DFT results

According to r2SCAN+rVV10, diamond(100)-(2×1), with one H on each dimer atom, after replacing 11.9 H per nm² by Cl (1.01 nm² cell) (remark: this method missed its lab check on level shifts) has a valence-band maximum (VBM) of the upper half-slab on the absolute vacuum scale of -5.87 eV and a lowest unoccupied state in the upper half of the slab, referenced to the vacuum level of -1.81 eV.
At the HSE06//r2SCAN+rVV10 level, initially bare Si(111), with adatoms and rest atoms (2×2), after adsorbing 3.9 Br per nm² (1.53 nm² cell) (remark: r2SCAN+rVV10 missed its lab check on level shifts) shows a valence-band maximum (VBM) of the upper half-slab on the absolute vacuum scale of -5.85 eV and a lowest unoccupied state in the upper half of the slab, referenced to the vacuum level of -4.51 eV.
According to HSE06//r2SCAN+rVV10, the originally bare (010) face of alpha-MoO3 after uptake of 5.4 HCl molecules per square nanometer (1.29 nm² cell) (remark: a rebuilt layer, which a real surface needn't reach; the slab may be too thin) has a valence-band maximum (VBM) of the upper half-slab on the absolute vacuum scale of -9.06 eV and a lowest unoccupied state in the upper half of the slab, referenced to the vacuum level of -6.27 eV.
According to r2SCAN+rVV10, a rearranged form of bare monoclinic ZrO2(001), after adsorbing 16.8 HF per nm² (1.07 nm² cell) (remark: a rebuilt layer, which a real surface needn't reach) has a valence-band maximum (VBM) of the upper half-slab on the absolute vacuum scale of -8.12 eV and a lowest unoccupied state in the upper half of the slab, referenced to the vacuum level of -3.38 eV.
According to r2SCAN+rVV10, germanium (100)-(2×1) with a single hydrogen on each dimer atom, after 1.6 H per nm² are replaced by bromine (1.28 nm² cell) (remark: this method missed its lab check on level shifts) has a valence-band maximum (VBM) of the upper half-slab on the absolute vacuum scale of -5.46 eV and a lowest unoccupied state in the upper half of the slab, referenced to the vacuum level of -4.08 eV.